First-principles data

crystal; case; method; unit-cell edge length a [Å]; average distance from the dopant site to its 6 nearest neighbors [Å]; volumetric strain based on volume per atom [%]
B1 KI; substitutional Pb on the K site, substitution level 1/16; r²SCAN; 7.093; 3.545; -0.096